compound	space group	case	functional	result	expt.
TaRu₃	P6₃/mmc	-	r²SCAN	density 13.84 g/cm³; mean distance to the nearest neighbour 2.701 Å; lattice constant a 5.554 Å; lattice constant c 4.351 Å; mean distance from the Ta site to its 12 nearest neighbours 2.740 Å	-
Rb₂LiTlCl₆	Fm3̄m	-	r²SCAN	density 3.629 g/cm³; mean distance to the nearest neighbour 2.774 Å; lattice constant a 10.29 Å; mean distance from the Rb site to its 12 nearest neighbours 3.637 Å	-
BaCaSe₂	P4/mmm	-	r²SCAN	density 4.342 g/cm³; mean distance to the nearest neighbour 3.174 Å; mean distance from Ba to its 6 nearest neighbours 3.177 Å; mean distance from Ca to its 6 nearest neighbours 3.177 Å	-
ZnTa₂Se₆	P4₂/mnm	-	r²SCAN	density 7.063 g/cm³; mean distance to the nearest neighbour 2.542 Å; lattice constant a 6.174 Å; lattice constant c 11.12 Å; mean distance from the Se site to its 3 nearest neighbours 2.573 Å	-
BaLi2HfSe3S	Cm	-	PBEsol	density 4.898 g/cm³; mean distance to the nearest neighbour 2.562 Å; lattice constant a 8.341 Å; lattice constant b 9.948 Å; lattice constant c 6.418 Å; β of the conventional cell 130.3 °	-
In₂Te	C2/m	-4.5% biaxial strain in the (001) plane	PBEsol	density 6.865 g/cm³; mean distance to the nearest neighbour 2.946 Å; shortest distance from In to its first shell of neighbours 2.931 Å; longest distance from In to its first shell of neighbours 3.668 Å; strain normal to the (001) plane 7.411 %	unstrained In2Te (phase not stated): density 6.47 g/cm³
Sr₄Ag₂N	I4/mmm	-	r²SCAN	density 4.474 g/cm³; mean distance to the nearest neighbour 2.784 Å; lattice constant a 5.167 Å; lattice constant c 16.13 Å; mean distance from the Ag site to its 9 nearest neighbours 3.502 Å	-
CsCu₄S₃	P4/mmm	-	r²SCAN	density 5.317 g/cm³; mean distance to the nearest neighbour 2.474 Å; lattice constant a 3.944 Å; lattice constant c 9.699 Å; mean distance from the Cs site to its 20 nearest neighbours 3.798 Å	a = 3.975, c = 9.689 Å
CaSnTe₂	R3̄m	-	r²SCAN	density 5.211 g/cm³; mean distance to the nearest neighbour 3.204 Å; lattice constant a 4.521 Å; lattice constant c 22.36 Å; mean distance from the Ca site to its 6 nearest neighbours 3.202 Å	-
MgZnSn₂O₆	Imm2	-	HSE06	density 4.202 g/cm³; mean distance to the nearest neighbour 1.955 Å; lattice constant a 5.875 Å; lattice constant b 6.387 Å; lattice constant c 8.911 Å; mean distance from Zn to its 5 nearest neighbours 2.074 Å	-
NbGaPd₂	F222	-	r²SCAN	density 10.10 g/cm³; mean distance to the nearest neighbour 2.750 Å; mean distance from Pd to its 12 nearest neighbours 2.802 Å; mean distance from Ga to its 12 nearest neighbours 2.802 Å	-
Cd₃PbSeTe₃	R3m	-	r²SCAN	density 5.785 g/cm³; mean distance to the nearest neighbour 2.831 Å; lattice constant a 4.565 Å; lattice constant c 48.02 Å; mean distance from the Pb site to its 4 nearest neighbours 3.095 Å	-
CeFe2P2	I4/mmm	-	PBEsol	density 7.349 g/cm³	-
HfGe	Fm3̄m	-	r²SCAN	density 10.49 g/cm³; mean distance to the nearest neighbour 2.708 Å; lattice constant a 5.417 Å; mean distance from the Ge site to its 6 nearest neighbours 2.708 Å	-
ZrTiSn₂S₂Se₆	Cm	-	rVV10	density 5.048 g/cm³; mean distance to the nearest neighbour 2.649 Å; lattice constant a 25.09 Å; lattice constant b 3.791 Å; lattice constant c 6.553 Å; β of the conventional cell 105.1 °	-
NaPbIrH₆	P3m1	-	r²SCAN	density 6.708 g/cm³; mean distance to the nearest neighbour 1.848 Å; lattice constant a 4.957 Å; lattice constant c 4.984 Å; mean distance from the Na site to its 9 nearest neighbours 2.489 Å	-
ZnVGe	P4/nmm	-	r²SCAN	density 7.019 g/cm³; mean distance to the nearest neighbour 2.540 Å; lattice constant a 3.757 Å; lattice constant c 6.334 Å; mean distance from the Zn site to its 9 nearest neighbours 2.687 Å	-
AlB2-type hafnium diboride	-	-	r²SCAN	density 11.21 g/cm³; mean distance to the nearest neighbour 2.044 Å; lattice constant a 3.136 Å; lattice constant c 3.480 Å; mean distance from Hf to its 12 nearest neighbours 2.511 Å	density 11.2 g/cm³ (ceramic, bulk density), a = 3.141, c = 3.47 Å (ZrB2 type, hexagonal, X-ray diffraction)
LiPr₂Se₃H	Immm	-	PBEsol	density 6.234 g/cm³; mean distance to the nearest neighbour 2.499 Å; lattice constant a 3.998 Å; lattice constant b 4.514 Å; lattice constant c 15.55 Å; mean distance from the Se site to its 2 nearest neighbours 2.650 Å	-
Pt₃Sn₂Pb	R32	-	r²SCAN	density 13.61 g/cm³; mean distance to the nearest neighbour 2.734 Å; lattice constant a 7.270 Å; lattice constant c 16.48 Å; mean distance from the Pt site to its 8 nearest neighbours 2.777 Å	-
Rh₂PtCuAl₄	C222	-	r²SCAN	density 8.705 g/cm³; mean distance to the nearest neighbour 2.563 Å; lattice constant a 5.158 Å; lattice constant b 8.163 Å; lattice constant c 5.186 Å; mean distance from the Rh site to its 14 nearest neighbours 2.782 Å	-
SrZnGa₄	P6/mmm	-	r²SCAN	density 5.803 g/cm³; mean distance to the nearest neighbour 2.785 Å; lattice constant a 4.504 Å; lattice constant c 7.035 Å; mean distance from the Zn site to its 12 nearest neighbours 2.940 Å	-
Ba₂MnH₇	Cm	-	PBEsol	density 4.395 g/cm³; mean distance to the nearest neighbour 1.780 Å; lattice constant a 7.724 Å; lattice constant b 8.330 Å; lattice constant c 5.522 Å; β of the conventional cell 134.3 °	-
Ta3GaC2	P63/mmc	-	r²SCAN	density 13.44 g/cm³; mean distance to the nearest neighbour 2.296 Å; lattice constant a 3.096 Å; lattice constant c 18.96 Å; mean distance from the Ta site to its first shell of neighbours 2.201 Å	-
AuAlS₂	I4̄2d	-	HSE06	density 5.721 g/cm³; mean distance to the nearest neighbour 2.329 Å; lattice constant a 5.622 Å; lattice constant c 10.58 Å; mean distance from Au to its 4 nearest neighbours 2.524 Å	-
ZrSb₂O₆F₂	P3̄m1	-	r²SCAN+D3(BJ)	density 4.773 g/cm³; mean distance to the nearest neighbour 1.870 Å; lattice constant a 6.086 Å; mean distance from the Sb site to its 4 nearest neighbours 1.853 Å	-
Ta₄Si₃Ge	C2/m	-	r²SCAN	density 11.40 g/cm³; mean distance to the nearest neighbour 2.578 Å; lattice constant a 11.56 Å; lattice constant b 7.605 Å; lattice constant c 2.964 Å; β of the conventional cell 100.1 °	-
Ta3N2	R-3c	-	r²SCAN	density 15.45 g/cm³; mean distance to the nearest neighbour 2.133 Å; lattice constant a 5.235 Å; lattice constant c 15.51 Å; mean distance from the Ta site to its 4 nearest neighbours 2.168 Å	-
half-Heusler TiPtGe	F-43m	+1.6% biaxial strain in the (001) plane	r²SCAN	density 9.825 g/cm³; mean distance to the nearest neighbour 2.588 Å; shortest distance from Pt to its first shell of neighbours 2.588 Å; longest distance from Pt to its first shell of neighbours 2.588 Å; strain normal to the (001) plane -1.875 %	-
Ta₂NbIrNi₂	I4mm	-	r²SCAN	density 14.38 g/cm³; mean distance to the nearest neighbour 2.702 Å; lattice constant a 3.969 Å; lattice constant c 22.41 Å; mean distance from Nb to its 12 nearest neighbours 2.750 Å; mean distance from Ta to its 12 nearest neighbours 2.754 Å	-
RbSnP	R3m	-	r²SCAN	density 4.109 g/cm³; mean distance to the nearest neighbour 2.904 Å; lattice constant a 4.014 Å; lattice constant c 20.43 Å; mean distance from the P site to its 3 nearest neighbours 2.641 Å	-
C40 VSi2	P6222	-	r²SCAN	density 4.746 g/cm³; mean distance to the nearest neighbour 2.472 Å; lattice constant a 4.532 Å; lattice constant c 6.321 Å; mean distance from Si to its 10 nearest neighbours 2.560 Å	density 4.63 g/cm³ (C40), a = 4.572 Å (hexagonal)